DFT results

MS0 run on Zr-In compound Zr5In3 (P63/mcm), neutral vacant In site, 32-atom simulation cell, In-rich chemical potentials (remark: doubtful: it includes the strain energy of another functional's geometry) finished: defect formation energy = 3.04 eV
rev-vdW-DF2 run on hafnium zirconium germanide HfZrGe2 (Pmc21), (010) face, thickness t = 16.0 Å (remark: doubtful: it includes the strain energy of another functional's geometry) finished: surface energy γ = 2.27 J/m2